## Ni₈SbAs₂ (C2/m, #12)
r2SCAN results
electrons per atom (filled shells, Ni 3d): 8.9
band centre from the Fermi level (filled shells, Ni 3d): -1.93 eV
electrons per atom (filled shells, Sb 5s): 1.6
band centre from the Fermi level (filled shells, Sb 5s): -11.06 eV
electrons per atom (filled shells, Sb 5p): 3.6
band centre from the Fermi level (filled shells, Sb 5p): -5.09 eV

## Ca₂Au₉Ga₃ (C222, #21)
r2SCAN results
states at the Fermi level: 0.28 per eV per atom

## Ce₆PuCoTl₂ (Fm3̄m, #225)
r2SCAN results
states at the Fermi level per eV per atom of its element (Tl 6p): 1.21

## Sr₃IrO₆ (P2₁/c, #14)
HSE06 results
calculated band gap: 1.96 eV

## C₉H₁₃N₃O₅ (P2₁, #4)
r2SCAN+rVV10 results
mean Bader basin volume (C): 6.8 Å³
mean Bader basin volume (H): 5.2 Å³
mean Bader basin volume (O): 14.6 Å³
mean Bader basin volume (N): 12.5 Å³

## SrLa₄Si₃O₁₃ (P6₃, #173)
HSE06 results
calculated least direct gap: 6.47 eV
calculated band gap with spin-orbit coupling: 6.46 eV

## Sc₂Ni₉In (R3̄m, #166)
r2SCAN results
states at the Fermi level: 0.82 per eV per atom

## V₂Co₃Al (Cmmm, #65)
r2SCAN results
elastic constant (C11): 373 GPa
elastic constant (C12): 97.4 GPa
elastic constant (C13): 138 GPa
elastic constant (C22): 375 GPa
elastic constant (C23): 150 GPa
elastic constant (C33): 300 GPa

## SrIrGa6 (P4/mmm)
r2SCAN results
reflectance (450 nm): 49 %
reflectance (550 nm): 56 %
reflectance (633 nm): 63 %
reflectance (650 nm): 65 %

## In₂(SO₄)₃·5H₂O (P1̄, #2)
r2SCAN+rVV10 results
volume: 10.5 Å³/atom

## Y₂Pt₄AlSn₃ (P4̄m2, #115)
r2SCAN results
volume: 20.9 Å³/atom

## Y₂IrSn₆ (Cmmm, #65)
r2SCAN results
nearest neighbours (Ir–Sn): 2.73 Å
nearest neighbours (Sn–Sn): 2.94 Å
nearest neighbours (Y–Sn): 3.19 Å